First-principles data

(112̄0)-oriented Al₂AsBP₂ surface (P3m1, No. 156), 7.4 Å thick film; DFT (PBEsol); valence band maximum below the vacuum level: 5.39 eV
cubic O₃SrTi, Zr_Sr defect, 25% Zr doping; r2SCAN meta-GGA (remark: doubtful: the cells may differ in a second way, such as a distortion that only some of them made, so their differences needn't come from the stated change); total magnetization of the cell: 2 μ_B; maximum local spin moment: 0.369 μ_B
Ga₂Ti₂Y (I4/mmm, No. 139); r2SCAN meta-GGA; atomic volume: 19.6 Å³/atom
BaAg2Al (P63/mmc), Pd substituting for Ag, 1 in 16; r2SCAN meta-GGA; average DOS within approximately ±0.4 eV of the Fermi level: 0.515 states/eV per atom